Calculated properties

r²SCAN ΔSCF on r²SCAN+rVV10 geometries gives a Si atom (in Br3Si; bonded to 3 Br, and to 2 O of the surface) of reacted SiBr4 (split into Br3Si (on Hf and O) and Br (on Hf)) on hydroxylated m-HfO2(-111) slab with 2.3 singly coordinated and 2.3 bridge-bonded OH groups per nm² of surface (at a coverage of 0.76/nm²) (remark: not checked against measurements; other products may be lower) a Si 2p3/2 CLS relative to Si coordinated to 4 Br in an isolated SiBr4 molecule of -1.51 eV, an initial-state contribution to the silicon 2p3/2 chemical shift from silicon with 4 bonded bromine neighbours in SiBr4 vapour of -0.50 eV and a final-state relaxation contribution to the Si 2p3/2 chemical shift from silicon bonded to 4 bromine atoms in the free SiBr4 molecule of -1.01 eV.